Compound  Symmetry  System  Theory  Remark  ΔH_f [eV atom⁻¹]
TaSnS4  P2/m  -  PBE+D3(BJ)  -  -0.79
Hf2BaSrO6  No. 123  -  WC  doubtful: it includes the strain energy of another functional's geometry  -3.57
ordered CdS0.5Se0.5  No. 12  -  PBE  -  -0.50
SnHfCl8  No. 3  1/1 superlattice  PBE+D3(BJ)  -  -1.48